DFT results

With r2SCAN+D3(BJ), we obtain for Fᵢ⁰ in GeS₂Se₄Sn₂ (No. 156) (supercell size: 36 atoms, reference: pure elements) (remark: doubtful: the cells may differ in a second way, such as a distortion that only some of them made, so their differences needn't come from the stated change) a defect formation enthalpy ΔH_f of -2.44 eV.
With PBEsol+D3(BJ), we obtain for v_Cs⁰ (7-fold site) in Cs₂LiO₄P (No. 36) (supercell size: 32 atoms, reference: pure elements) (remark: doubtful: it includes the strain energy of another functional's geometry) a defect formation enthalpy ΔH_f of 5.21 eV.
With vdW-DF3-opt2, we obtain for Ti_Hf⁰ in C₂HfTi₃ (No. 164) (supercell size: 36 atoms, reference: pure elements) (remark: doubtful: it includes the strain energy of another functional's geometry) a defect formation enthalpy ΔH_f of 0.11 eV.
Calculations on Ir_Zn⁰ (site 2 of 2) in IrTaZn₂ (No. 119) (supercell size: 32 atoms, reference: pure elements) with DFT-LDA (remark: doubtful: it includes the strain energy of another functional's geometry) yield a defect formation enthalpy ΔH_f of -0.38 eV.
With DFT-LDA, we obtain for v_Ba⁰ in AgBaPdSr (No. 216) (supercell size: 32 atoms, reference: pure elements) (remark: doubtful: it includes the strain energy of another functional's geometry) a defect formation enthalpy ΔH_f of 2.38 eV.
Calculations on a neutral Se vacancy in NaInSeTe (Cc) (32-atom cell, from the pure elements) with vdW-DF2 (remark: doubtful: it includes the strain energy of another functional's geometry) yield a defect formation enthalpy ΔH_f of 1.24 eV.
With r2SCAN+rVV10, we obtain for Si_Ni⁰ in Hf₂Ni₄Si₄Ti (No. 71) (supercell size: 33 atoms, reference: pure elements) a defect formation enthalpy ΔH_f of 1.79 eV.
Calculations on Cuᵢ⁰ in CsRhSe₂ (No. 160) (supercell size: 28 atoms, reference: pure elements) with DFT (PBEsol) yield a defect formation enthalpy ΔH_f of 1.82 eV.
With r2SCAN+SOC, we obtain for v_Ta⁰ in HfN₄TaZr₂ (No. 156) (supercell size: 32 atoms, reference: pure elements) (remark: doubtful: it includes the strain energy of another functional's geometry) a defect formation enthalpy ΔH_f of 2.57 eV.
With HSE06 hybrid DFT, we obtain for Ir_Rh⁰ in AlIrMgRh (No. 216) (supercell size: 32 atoms, reference: pure elements) (remark: doubtful: it includes the strain energy of another functional's geometry) a defect formation enthalpy ΔH_f of 0.43 eV.
With PET-OMat-S (machine-learned potential), we obtain for Cu_Ag⁰ in Ag₆Cu (No. 148) (Cu-rich environment, 28 atoms per supercell) a defect formation enthalpy ΔH_f of 0.34 eV.
With SG4, we obtain for Ag_Pd⁰ in L11 AgPd (No. 166) (Pd-rich environment, 32 atoms per supercell) (remark: doubtful: it includes the strain energy of another functional's geometry) a defect formation enthalpy ΔH_f of 0.06 eV.
With rev-vdW-DF2, we obtain for Cu_Sn⁰ (site 1 of 2) in Au₄CuSn₃ (No. 187) (supercell size: 32 atoms, reference: pure elements) (remark: doubtful: it includes the strain energy of another functional's geometry) a defect formation enthalpy ΔH_f of 0.19 eV.
Calculations on a neutral Pt vacancy (7-fold site) in Ca3Pt7Al2 (C2/m) (36-atom cell, from the pure elements) with r2SCAN+SOC (remark: doubtful: it includes the strain energy of another functional's geometry) yield a defect formation enthalpy ΔH_f of 2.38 eV.
Calculations on a neutral Sn vacancy (site 1 of 2) in TiSn2Pt2Se10 (P3m1) (45-atom cell, from the pure elements) with MACE-MPA-0 (machine-learned potential) (remark: doubtful: it includes the strain energy of another functional's geometry) yield a defect formation enthalpy ΔH_f of 2.30 eV.
With SevenNet-0 (machine-learned potential), we obtain for Sn_Zn⁰ (4-fold site) in AgBa₂Sn₄Zn₃ (No. 115) (supercell size: 30 atoms, reference: pure elements) a defect formation enthalpy ΔH_f of -0.02 eV.
Calculations on v_Mg⁰ (next to 3 In, 1 Ir, 4 Mg and 3 Pd) in In₂IrMg₄Pd (No. 187) (supercell size: 32 atoms, reference: pure elements) with r2SCAN meta-GGA yield a defect formation enthalpy ΔH_f of 0.76 eV.
Calculations on a neutral Zr vacancy in ZrTiN (C2/m) (36-atom cell, from the pure elements) with vdW-DF2 (remark: doubtful: it includes the strain energy of another functional's geometry) yield a defect formation enthalpy ΔH_f of 2.76 eV.
Calculations on a neutral O vacancy (4-fold site) in CaPdO3 (Cmcm) (30-atom cell, from the pure elements) with WC (remark: doubtful: it includes the strain energy of another functional's geometry) yield a defect formation enthalpy ΔH_f of 2.17 eV.
With DFT (PBEsol), we obtain for v_Sc⁰ (site 2 of 2) in Ba₄O₁₀Sc₃ (No. 139) (supercell size: 34 atoms, reference: pure elements) a defect formation enthalpy ΔH_f of 14.33 eV.
Calculations on v_O⁰ (next to 1 Mg and 3 Sn) in Mg₃O₆Sn₂Zn (No. 6) (supercell size: 24 atoms, reference: pure elements) with rVV10 yield a defect formation enthalpy ΔH_f of 4.05 eV.
Calculations on a neutral Rh-on-Au antisite in NbRhAu (I4mm) (27-atom cell, from the pure elements) with OFR2 (remark: doubtful: it includes the strain energy of another functional's geometry) yield a defect formation enthalpy ΔH_f of -0.14 eV.
With BEEF-vdW, we obtain for In_Hf⁰ (site 1 of 2) in CuHf₂InO₆ (No. 146) (supercell size: 40 atoms, reference: pure elements) (remark: doubtful: it includes the strain energy of another functional's geometry) a defect formation enthalpy ΔH_f of 5.92 eV.
Calculations on Ni_P⁰ (10-fold site) in Ni₁₂P₅ (No. 2) (P-rich environment, 34 atoms per supercell) with SevenNet-l3i5 (machine-learned potential) yield a defect formation enthalpy ΔH_f of 2.49 eV.